Computed values

r²SCAN predicts that cubic Ba2Mg6PdZn in No. 225 has a g(E_F) of 0.33 per eV per atom.
r²SCAN predicts that triclinic Au5Cu4Pd2 in No. 2 has a g(E_F) of 0.28 per eV per atom.